Computed values

formula, space group, case, functional, strongest Raman line between 60 and 400 cm⁻¹ [cm⁻¹], scattering efficiency of the strongest Raman line between 60 and 400 cm⁻¹ [10⁻⁹ per cm and steradian], "scattering efficiency of all the Raman lines between 60 and 400 cm⁻¹, longitudinal ones aside [10⁻⁹ per cm and steradian]", share of the strongest Raman line between 60 and 400 cm⁻¹ in the spectrum's area [%], "highest vibration at Γ, without the longitudinal shift [cm⁻¹]"
Cs5(N3)Cl4, P4/mmm, window: 60 400, r²SCAN+rVV10, 96, 310.2, 316.6, 94, 2169